CuSi2P3 [Cc], p-type carriers | HSE06 + SOC | Seebeck coefficient at 300 K (doping 1e+18 per cm³): 547 μV/K | Seebeck coefficient at 300 K (doping 1e+19 per cm³): 350 μV/K | Seebeck coefficient at 300 K (doping 1e+20 per cm³): 164 μV/K | Seebeck coefficient at 300 K (doping 1e+21 per cm³): 27 μV/K
InS [Pnnm], p-type carriers | HSE06 + SOC | Seebeck coefficient at 300 K (doping 1e+18 per cm³): 491 μV/K | Seebeck coefficient at 300 K (doping 1e+19 per cm³): 296 μV/K | Seebeck coefficient at 300 K (doping 1e+20 per cm³): 123 μV/K | Seebeck coefficient at 300 K (doping 1e+21 per cm³): 31 μV/K
InAlO3 [Pnma], holes | r2SCAN + SOC | Seebeck coefficient at 300 K (doping 1e+18 per cm³): 726 μV/K | Seebeck coefficient at 300 K (doping 1e+19 per cm³): 528 μV/K | Seebeck coefficient at 300 K (doping 1e+20 per cm³): 335 μV/K | Seebeck coefficient at 300 K (doping 1e+21 per cm³): 168 μV/K
Rb2NaRhF6 [Fm-3m], electron carriers | r2SCAN + SOC | Seebeck coefficient at 300 K (doping 1e+18 per cm³): -688 μV/K | Seebeck coefficient at 300 K (doping 1e+19 per cm³): -490 μV/K | Seebeck coefficient at 300 K (doping 1e+20 per cm³): -295 μV/K | Seebeck coefficient at 300 K (doping 1e+21 per cm³): -120 μV/K
KMg(NH)(NH2) [Pnma], electron carriers | HSE06 + SOC | Seebeck coefficient at 300 K (doping 1e+18 per cm³): -383 μV/K | Seebeck coefficient at 300 K (doping 1e+19 per cm³): -194 μV/K | Seebeck coefficient at 300 K (doping 1e+20 per cm³): -59 μV/K
AgInTeS4 [Imma], holes | HSE06 + SOC | Seebeck coefficient at 300 K (doping 1e+18 per cm³): 698 μV/K | Seebeck coefficient at 300 K (doping 1e+19 per cm³): 500 μV/K | Seebeck coefficient at 300 K (doping 1e+20 per cm³): 302 μV/K | Seebeck coefficient at 300 K (doping 1e+21 per cm³): 112 μV/K
Hf2ZrN4 [Cmcm], p-type carriers | r2SCAN + SOC (remark: The undoped crystal's own electrons and holes change the coefficient by 10 μV/K or more up to 10¹⁸ per cm³ at 300 K, up to 10¹⁹ at 600 K and up to 10²⁰ at 900 K, and the second set's often at heavier doping and lower temperature too. Those values, of which some even have their sign reversed, hang on the gap, and on giving electrons and holes the same relaxation time. r2SCAN usually makes a gap too narrow. HSE06 gives these bands a gap of 0.72 eV) | Seebeck coefficient at 300 K (doping 1e+18 per cm³): 454 μV/K | Seebeck coefficient at 300 K (doping 1e+19 per cm³): 350 μV/K | Seebeck coefficient at 300 K (doping 1e+20 per cm³): 168 μV/K | Seebeck coefficient at 300 K (doping 1e+21 per cm³): 40 μV/K
marcasite-type OsTe2, p-type carriers | HSE06 + SOC | Seebeck coefficient at 300 K (doping 1e+18 per cm³): 446 μV/K | Seebeck coefficient at 300 K (doping 1e+19 per cm³): 253 μV/K | Seebeck coefficient at 300 K (doping 1e+20 per cm³): 98 μV/K | Seebeck coefficient at 300 K (doping 1e+21 per cm³): 55 μV/K